At the PET-MAD-S 1.6 (machine-learned potential) level, Mg2GaSbN4 in Pmn21, #31 shows a bulk modulus K of 136 GPa.